First-principles data

DFT (LDA) predicts that Ti3Mo2 (space group R-3m, rhombohedral) has a density of states within about 0.2 eV of the Fermi energy of 1.297 states/eV per atom. DFT (r2SCAN) gives VPbO2 (space group R-3m, rhombohedral) a mean atomic volume of 15 Å³/atom. PET-MAD-S 1.6 (machine-learned potential) gives Cd3Sn3S4Se2 (space group C2/m, monoclinic) a mean atomic volume of 23 Å³/atom. DFT-PBEsol gives Mo2WMn6Si3 (space group C2/m, monoclinic) a density of states within about 0.4 eV of the Fermi energy of 0.575 states/eV per atom.